{"compound": "IrSbS", "space_group": "P2_1/c, no. 14", "method": "r2SCAN with spin–orbit coupling", "valence spin splitting [meV]": 0.00, "valence spin splitting coefficient α [eV Å]": 0.00, "conduction spin splitting [meV]": 0.00, "conduction spin splitting coefficient α [eV Å]": 0.00}
{"compound": "Ca2RhAgN", "space_group": "P4/mmm, no. 123", "method": "r²SCAN", "nearest neighbours (Rh–N) [Å]": 1.90, "nearest neighbours (Ca–N) [Å]": 2.51, "nearest neighbours (Ca–Ag) [Å]": 3.15}
{"compound": "SnBi2Te", "space_group": "P4/nmm", "method": "r2SCAN+rVV10", "interband ε2 (3 eV)": 7.9, "interband ε2 (5 eV)": 1.7}
{"compound": "La6RhSe3S2", "space_group": "C2/m, no. 12", "method": "r2SCAN+rVV10", "electrons per atom (filled shells, La 5d)": 2.1, "band centre from the Fermi level (filled shells, La 5d) [eV]": -3.03, "electrons per atom (filled shells, La 4f)": 0.2, "band centre from the Fermi level (filled shells, La 4f) [eV]": -2.49, "electrons per atom (filled shells, Rh 4d)": 8.3, "band centre from the Fermi level (filled shells, Rh 4d) [eV]": -2.56}
{"compound": "Ag5Pd2F12", "space_group": "P-1, no. 2", "method": "r²SCAN", "electron density of states mass [m_e]": 12, "effective density of conduction states at 300 K [per cm³]": 1.1e+21, "distance to the next conduction band of its spin [eV]": 0.00, "hole mass [m_e]": 9.1, "hole density of states mass [m_e]": 7.8, "effective density of valence states at 300 K [per cm³]": 5.5e+20}
{"compound": "Y2ScZr", "space_group": "P4mm", "method": "r²SCAN", "electrons per atom (filled shells, Y 4d)": 2.1, "band centre from the Fermi level (filled shells, Y 4d) [eV]": -1.02, "electrons per atom (filled shells, Sc 3d)": 1.7, "band centre from the Fermi level (filled shells, Sc 3d) [eV]": -0.88, "electrons per atom (filled shells, Zr 4d)": 3.1, "band centre from the Fermi level (filled shells, Zr 4d) [eV]": -1.05}
{"compound": "La4Ag3Zn", "space_group": "P4/mmm, no. 123", "method": "r²SCAN", "computed band gap [eV]": 0.00}
{"compound": "CaNbF6", "space_group": "P-1, no. 2", "method": "r²SCAN", "volume [Å³/atom]": 18.9}